Simulation summary

compound & symmetry & system & method & remark & result & expt. \\
\hline
LaPb2TaO6 & C2/m, monoclinic & +1.2% equibiaxial strain in (001) & PBEsol & - & computed minimum direct band gap 1.861 eV & - \\
body-centered cubic W & - & - & PBE & - & elastic tensor component C44 145.3 GPa; Voigt-Reuss-Hill Poisson ratio ν_VRH 0.287; longitudinal acoustic velocity (polycrystalline average) 5.175 km s⁻¹; transverse wave speed c_T in a polycrystalline solid 2.830 km s⁻¹; Θ_D (elastic) 372.5 K & C44 151.4 GPa (cubic, single crystal, 293 K), Poisson's ratio 0.28 (bcc), longitudinal speed of sound 5320 m/s, or 5.32 km/s (bcc), transverse speed of sound 2.873 km/s, Debye temperature 310 K (3-layer polytype, calorimetric, Debye curve fitted where Cm = half of 3R) \\
Cd3S2Se & P3m1, trigonal & - & r2SCAN+rVV10 & - & computed minimum direct band gap 1.051 eV & - \\
wurtzite BeTe & P63mc & -1.2% biaxial strain in the (0001) plane & HSE06@PBE & - & computed minimum direct band gap 3.652 eV & unstrained BeTe (F-43m): smallest direct gap 4.1 eV (298 K) \\
MgPbBi2 & P4/mmm & +1.2% biaxial strain in the (001) plane & PET-OMAD-S (machine-learned potential) & - & average volume per atom 28.5 Å3/atom & - \\
WS3 & P-421m & at 0.5 GPa & PBE+D3(BJ) & - & average volume per atom 28.7 Å3/atom & - \\
CdO & P4/nmm, tetragonal & - & rVV10 & - & crystallographic density D_x 7.271 g/cc; average nearest-neighbor distance ⟨d_NN⟩ 2.278 angstrom; a 4.250 angstrom; lattice constant c 3.248 angstrom; average nearest-neighbor distance at the 4-coordinate Cd site 2.278 angstrom & CdO (rock-salt, Fm-3m): density 8.15 g/cm³ \\
Zn2Ga3AlO8 & R-3m, rhombohedral & - & SevenNet-0 (machine-learned potential) & without LO-TO splitting & top zone-centre optical mode 671 cm^-1 & - \\